Calculated properties

isolated Mo_ad on Ag(111) (biaxial tension, ε = 3%) | transition-state theory on RPBE with r²SCAN+rVV10's prefactor (remark: not checked against measurements; only a scale, as the barrier is under 3 kT) | surface-diffusion hop rate per path, lowest-barrier direction, 25 °C 4.6e+11 s⁻¹ | surface-diffusion hop rate per path, lowest-barrier direction, 100 °C 5.6e+11 s⁻¹ | surface-diffusion hop rate per path, lowest-barrier direction, 250 °C 7e+11 s⁻¹ | surface-diffusion hop rate per path, lowest-barrier direction, 400 °C 7.9e+11 s⁻¹
hydroxylated anatase TiO2(001), with 4.7 terminal OH per nm², N atom (bonded to 2 C and Hf, and to Ti of the surface; one of 2 alike) of intact adsorbed Hf(NMe2)4, coverage 0.78 per nm² | HSE06 ΔSCF on r²SCAN+rVV10 geometries (remark: not checked against measurements; the real surface's full reconstruction is left out; at best metastable, as a reacted form is lower) | ΔEB(N 1s) vs. N bonded to 2 C and 1 Hf in Hf(NMe2)4(g) 0.50 eV
alpha-alumina [R-3c], F_O-Mg_Al, charge +1, spin 1/2, about C1 symmetry, nucleus: Mg with 1 F at 1.93 Å and 5 O at 1.93 to 2.22 Å, part of the defect, 2.22 Å from the atom with the most spin | PBEsol on HSE06 geometries (remark: HSE06, which gave the structure, may spread the hole too far; the isotropic part lacks core polarization) | ²⁵Mg Fermi contact term a_iso 1.10 MHz | b(²⁵Mg) = (A∥ − a)/2 -0.36 MHz
4H-silicon carbide, B_C-Si_C, 4H polytype, charge -1, on the C site with 4 Si at 1.89 Å, atom: C with 4 Si at 1.85 to 1.89 Å, 3.1 Å from the defect | PBEsol ΔSCF on r²SCAN geometries (remark: such values missed their lab check) | C 1s core-level shift relative to the same site in the perfect crystal -0.54 eV | ΔEB(C 1s) relative to the perfect-crystal C site average -0.51 eV
amorphous Ga-Zn-O with Ga:Zn = 1:1, O atom (neighbours Ga at 1.82 Å (which has 4 O), Ga at 1.90 Å (3 O), Zn at 1.96 Å (4 O); 3.5 Å from the defect) at an O vacancy (charge 0; the missing O was bonded to 3 Ga; nearest metals Ga at 1.5 Å, Ga at 1.9 Å, Ga at 2.1 Å, Zn at 3.2 Å and Zn at 3.6 Å) | DFT (r2SCAN) (remark: such values missed their lab check; a learned potential made the glass; includes a lasting rearrangement of the glass) | oxygen-17 quadrupolar coupling C_Q 4.95 MHz | quadrupole asymmetry parameter η 0.63
Ti diffusion along the Σ3(112)[1-10] symmetric tilt GB in fcc Rh | RPBE (remark: the same calculation in r2SCAN missed its lab check) | substitutional Ti energy relative to the most stable Ti site there 0.00 eV | energy of the Ti_Rh–v_Rh pair above the most favourable Ti configuration there 1.34 eV | interstitial or interstitialcy Ti defect energy, with the most stable Ti state there as zero 2.20 eV
gaseous tin tetrachloride (SnCl4), Cl atom (bonded to Sn; one of 4 alike), free molecule | all-electron r²SCAN ΔSCF on r²SCAN+rVV10 geometries | Cl 2p3/2 binding energy minus that of Cl bonded to H in gaseous HCl -1.07 eV
amorphous Ga-Zn-O with Ga:Zn = 2:1, O atom (neighbours Ga at 1.89 Å (which has 4 O), Ga at 1.91 Å (4 O), Ga at 1.92 Å (4 O), Zn at 2.41 Å (4 O)), quenched sample no. 7, free of defects, convolved with a 1 eV broadening function, energies calibrated on the observed peak of ZnO | r²SCAN with a full core hole (remark: such values missed their lab check; a learned potential made the glass) | photon energy at which the O K-edge absorption cross section first reaches 0.25 Mb 533.50 eV | O K-edge XAS intensity-weighted average energy (IWAE, 528–548 eV) 538.55 eV | energy position of peak 1 of 2 in the O K-edge X-ray absorption near-edge structure 535.7 eV | O K-edge absorption peak energy (2nd of 2 peaks) 538.1 eV
adsorbed Al(CH2CHCH2)(N(CH3)2)2 on Ni2Al3(10-11) with Al termination | rev-vdW-DF2 (remark: this method missed its lab check) | energy of adsorption (negative = exothermic) -3.43 eV | formation energy ΔEf with respect to solid aluminum and gaseous CH4, NH3 and H2 3.24 eV
the reactant complex of the gas-phase ligand exchange TaH3F2 + BH3 → TaH4F + BH2F, singlet | ωB97X-D3(BJ) | d(B–F) for the bond formed by the reaction 3.14 angstrom | B-F Mayer bond order (bond formed by the reaction) 0.00
a-In–Ga–Zn–O with cation ratio In:Ga:Zn = 2:3:1, In atom (bonded to 6 O; 2.76 Å from the defect) at interstitial H (charge +1; as a hydroxyl; nearest metals Ga at 2.4 Å, Ga at 2.5 Å, Ga at 2.6 Å, In at 2.8 Å and Zn at 2.8 Å) | HSE06 on r²SCAN geometries (remark: such values missed their lab check, which had only other elements; a learned potential made the glass) | ¹¹⁵In C_Q -254 MHz
bare (010)-oriented β-Ga2O3 surface, Cl atom (in AlCl2; bonded to Al) of reacted AlCl3 (split into AlCl2 (on Ga and O) and Cl (on Ga)), surface concentration Γ = 0.73 nm⁻² | r²SCAN on r²SCAN+rVV10 geometries (remark: the surface is metastable, as it has a lower form; other products may be lower) | Bader effective charge of chlorine in the ground state -0.78 e | Bader charge on core-ionised Cl, counting the hole's positive charge 0.05 e | core-hole-induced increase in the adsorbate's Bader electron count (overestimates CT) 0.14